Simulation summary

Ti6Ni7 [R-3m, rhombohedral] by DFT (PBEsol) => calculated band gap 0.0 eV
Fe6Pd3PtNi4 [P1, triclinic] by HSE06 hybrid DFT => calculated band gap 0.0 eV